* a Si vacancy near the interface of SiO2 on the polar faces of 4H-SiC, 3.8 Å into the 4H-SiC from interface 2, the C face, (000-1), of 4H-SiC against SiO2, at a site bonded to 4 C: TASK (remark: one site in one model; one charge is only metastable; the same calculation in HSE06 missed its lab check) thermodynamic transition level ε(-3/-4) relative to the 4H-SiC valence band maximum 3.13 eV